DFT results

FePt2Ni6 in C2/m, (100) surface, 7.7 Å film by DFT-r2SCAN → surface formation energy 2.36 J/m2
(001)-oriented scheelite-type CrSrO4 surface, 9.2 Å thick film by DFT-HSE06 → surface formation energy 0.36 J/m2
(11-20)-oriented Al5CuNi2 surface in #160, 5.6 Å thick film by MACE-MPA-0 (machine-learned potential) → surface formation energy 1.21 J/m2
(110)-oriented AlZnY2 surface in #225, 12.6 Å thick film by HISS (remark: doubtful: it includes the strain energy of another functional's geometry) → surface formation energy 1.27 J/m2
(10-10)-oriented IrRu surface in #164, 9.4 Å thick film by WC (remark: doubtful: it includes the strain energy of another functional's geometry) → surface formation energy 3.18 J/m2
(10-10)-oriented Sn2TaTi3 surface in #164, 16.1 Å thick film by vdW-DF-C09 (remark: doubtful: it includes the strain energy of another functional's geometry) → surface formation energy 2.09 J/m2
(110)-oriented WNbGe4 surface in #12, 6.2 Å thick film by SCAN (remark: doubtful: it includes the strain energy of another functional's geometry) → surface formation energy 1.88 J/m2
(11-20)-oriented Al2Ta4CN surface in #164, 7.5 Å thick film by DFT-HSE06 (remark: doubtful: it includes the strain energy of another functional's geometry) → surface formation energy 2.74 J/m2
GdNbO4 in C2/c, (110) surface, 4.8 Å film by DFT-HSE06 (remark: doubtful: it includes the strain energy of another functional's geometry) → surface formation energy 1.00 J/m2
(11-20)-oriented BaSbAs surface in #156, 9.6 Å thick film by rev-vdW-DF2 (remark: doubtful: it includes the strain energy of another functional's geometry) → surface formation energy 0.46 J/m2
K2BaCd2Te4 in C2/m, (010) surface, 9.2 Å film by HISS (remark: doubtful: it includes the strain energy of another functional's geometry) → surface formation energy 0.40 J/m2
InSn2Te4 in I-42d, (110) surface, 3.7 Å film by WC (remark: doubtful: it includes the strain energy of another functional's geometry) → surface formation energy 0.36 J/m2
(100)-oriented Hg2CdSTe2 surface in #36, 13.3 Å thick film by DFT (LDA) (remark: doubtful: it includes the strain energy of another functional's geometry) → surface formation energy 0.24 J/m2
(010)-oriented VRbCl6 surface in #12, 10.3 Å thick film by DFT-PBEsol → surface formation energy 0.04 J/m2
HgSbAs in P3m1, (11-20) surface, 9.9 Å film by r2SCAN+SOC (remark: doubtful: it includes the strain energy of another functional's geometry) → surface formation energy 0.17 J/m2
(110)-oriented AlAuCaSr surface in #38, 10.9 Å thick film by MS-PBEl (remark: doubtful: it includes the strain energy of another functional's geometry) → surface formation energy 0.59 J/m2